Computed values

Calculations on a neutral Ga monovacancy (site 3 of 4) in monoclinic Ga4InNAs4 (Cm, #8) (30-atom cell) with LDA yield a calculated E_LUMO − E_HOMO of 0.000 eV.